Computed values

DFT (r2SCAN) gives the Σ9 (221) symmetric tilt boundary about [11̄0] in fcc Ir, with Th on an Ir site (coverage of 1 Th per 0.45 nm² of grain boundary, strained in tension perpendicular to the boundary at 0 K without Poisson contraction, 76-site bicrystal supercell with a smallest lateral dimension of 5.4 Å and boundaries separated by 13 Å) (remark: not checked against measurements) a last normal stress before it first gives way of 16.7 GPa.
DFT (PBEsol) predicts that Pb substituting for Au at the Σ7 (321)[-111] symmetric tilt grain boundary in fcc Au (one Pb atom per 0.32 nm² of boundary, pulled along its normal at 0 K with the lateral lattice held, 44-site bicrystal 5.1 Å across at its narrowest with boundaries 12 Å apart) (remark: not checked against measurements) has a last normal stress before it first gives way of 9.3 GPa.